First-principles data

With binary-encounter-Bethe (BEB) theory on Hartree-Fock orbitals with an ωB97M-V threshold, we obtain for gaseous H2 (name: hydrogen) (remark: not checked against measurements) a total electron-impact ionization cross section at 20 eV of 0.181 Å², a total electron-impact ionization cross section at 30 eV of 0.570 Å², a total electron-impact ionization cross section at 50 eV of 0.858 Å², a total electron-impact ionization cross section at 70 eV of 0.908 Å², a total electron-impact ionization cross section at 100 eV of 0.872 Å² and a total electron-impact ionization cross section at 200 eV of 0.669 Å². With binary-encounter-Bethe (BEB) theory on Hartree-Fock orbitals with an ωB97M-V threshold, we obtain for gaseous HfF4 (name: hafnium tetrafluoride) (remark: not checked against measurements; its ionization threshold is unsure; Hartree-Fock's electronic state may differ from DFT's) a total electron-impact ionization cross section at 20 eV of 0.669 Å², a total electron-impact ionization cross section at 30 eV of 2.83 Å², a total electron-impact ionization cross section at 50 eV of 5.20 Å², a total electron-impact ionization cross section at 70 eV of 6.36 Å², a total electron-impact ionization cross section at 100 eV of 6.99 Å² and a total electron-impact ionization cross section at 200 eV of 6.61 Å². With binary-encounter-Bethe (BEB) theory on Hartree-Fock orbitals with an ωB97M-V threshold, we obtain for gaseous SF6 (name: sulfur hexafluoride) (remark: not checked against measurements; its ionization threshold is unsure) a total electron-impact ionization cross section at 20 eV of 0.370 Å², a total electron-impact ionization cross section at 30 eV of 2.45 Å², a total electron-impact ionization cross section at 50 eV of 5.41 Å², a total electron-impact ionization cross section at 70 eV of 6.88 Å², a total electron-impact ionization cross section at 100 eV of 7.75 Å² and a total electron-impact ionization cross section at 200 eV of 7.52 Å².